At the PBEsol+U level, trirutile-type nickel tantalate (spin-unpolarized) shows a calculated band-gap energy of 0.20 eV.

According to GGA-PBE, alpha-quartz GeO2 (space group P3121) has a calculated lowest direct band-gap energy E_dir of 3.295 eV. Measurements on it find a band gap of 6.6 eV (hexagonal, quartz type).

At the PET-OMat-S (machine-learned potential) level, Co2Cu2InTl (space group P-6m2) shows a lowest zone-centre optic mode frequency (negative when imaginary) of -46.42 cm⁻¹.

At the PW91 level, ScNiZn2 (space group Fm-3m) shows an enthalpy of formation of -0.33 eV atom⁻¹.

At the MACE-MPA-0 (machine-learned potential) level, Ni6MoSi6 (space group P6/mmm) (remark: without LO-TO splitting) shows a maximum zone-center phonon frequency (no LO-TO splitting) of 447 cm⁻¹.

At the DFT-LDA level, copper(I) selenide (space group Pn-3m) shows a crystal density of 5.181 g/cm3, an average distance from each atom to its closest neighbor of 2.205 Å, a cell parameter a of 5.093 Å and a mean Se-site bond distance (CN = 4) of 2.205 Å. When Cu2Se (berzelianite, cubic, Fm-3m) is measured, the density is 6.71 g/cm³ (specific gravity of mineral).

At the WC level, YSc2Ga3N6 (space group P3m1) shows a calculated band-gap energy of 0.71 eV.

According to PBE+D3(BJ), SnSiO4 (space group I41md) (uniaxially strained by +0.5% along [001]) has a calculated lowest direct band-gap energy E_dir of 1.867 eV.